First-principles data

Ga4SiTe4 [#82]
functional: HSEsol
V/N: 28 A^3/atom

CdBeSe2 [#122], carriers: holes
functional: full matrix elements in PBEsol, on HSE06's bands
full-matrix-element hole mobility: 61 cm² V⁻¹ s⁻¹

PbIn8O8 [#225], (331) face
functional: DFT-r2SCAN
surface energy γ: 0.4 J m⁻²

InI [#225]
functional: DFT-HSE06
theoretical bandgap energy: 1.7 eV

TaW7 [#229]
functional: DFT-r2SCAN
theoretical bandgap energy: 0.0 eV

MgFe2As2 [#137]
functional: DFT-r2SCAN
largest atom-resolved magnetic moment: 2.96 μ_B
saturation magnetic polarisation Js: 0.00 T
lowest energy among non-FM spin configurations, referenced to FM: -244.6 meV per magnetic atom

skutterudite Co2Ge3Te3
functional: DFT-r2SCAN
crystallographic density Dx: 7.20 g/cm³
energy relative to the most stable decomposition products: -39 meV atom⁻¹
atomisation energy per atom: 3.63 eV atom⁻¹

BiMgSbO6 [P42nm], carriers: electrons
functional: a model fitted to full electron-phonon transport (PBEsol, on bands fitted to HSE06's)
optimized power factor S²σ for electron doping (directional mean, model calibrated on full matrix elements): 5.0 μW/(cm K²)

Ba3Al2Si3 [#63]
functional: vdW-DF3-opt2
net magnetization: 0.0 μB/atom

Ca2Mg(CO3)3 [#20]
functional: DFT-r2SCAN
enthalpy of formation: -2.3 eV atom⁻¹

Ca5MgZn8O2N8 [#186]
functional: DFT-r2SCAN
net magnetization: 0.0 μB/atom

YCrO4F [#12]
functional: DFT-r2SCAN
shear modulus of elasticity: 28 GPa
modulus of elasticity: 75 GPa